Within DFT-HSE06, an yttrium-for-zirconium substitution complexed with a silicon-for-zirconium substitution ($\mathrm{Y_{Zr}}$–$\mathrm{Si_{Zr}}$) in monoclinic ZrO$_2$ (space group P2$_1$/c, #14) (charge 0, spin 1/2, about C1 symmetry, nucleus: Zr with 7 O at 2.03 to 2.28 Å, 4.24 Å from the atom with the most spin) (remark: a lower, rearranged state exists; the isotropic part is numerically unsure by about 3 MHz; the isotropic part lacks core polarization) is found to have an A(⁹¹Zr) principal value (smallest in magnitude) of -20.6 MHz, an intermediate-magnitude principal value of the ⁹¹Zr hyperfine tensor of -20.9 MHz and an A(⁹¹Zr) principal value (largest in magnitude) of -38.3 MHz.
A hafnium monovacancy complexed with a tungsten-for-hafnium substitution ($\mathrm{V_{Hf}}$–$\mathrm{W_{Hf}}$) in HfZrO$_4$ (space group Pc, #7) (polar orthorhombic phase, Hf and Zr in alternate (001) planes, charge -3, spin 1/2, about C1 symmetry, nucleus: Zr with 7 O at 2.03 to 2.26 Å, 3.42 Å from the atom with the most spin) was studied in DFT-HSE06 (remark: hardly checked against measurements for such a metal; the isotropic part is numerically unsure by about 3 MHz; the isotropic part lacks core polarization), where its A(⁹¹Zr) principal value (smallest in magnitude) equals -6.17 MHz, its intermediate-magnitude principal value of the ⁹¹Zr hyperfine tensor equals -6.82 MHz and its A(⁹¹Zr) principal value (largest in magnitude) equals -8.52 MHz.